Rb3Au3Sb2 (R-3m) by r²SCAN+rVV10 => formation energy per atom -0.51 eV per atom
Fe1 Li2 Mn1 O4 (No. 119) by r2SCAN => formation energy per atom -2.05 eV per atom
Ga2SnBi2 (R3m) by r2SCAN => formation energy per atom 0.01 eV per atom
Pb6 Sb4 Te7 Tl2 (No. 166), spin polarization neglected by r²SCAN+rVV10 => formation energy per atom -0.35 eV per atom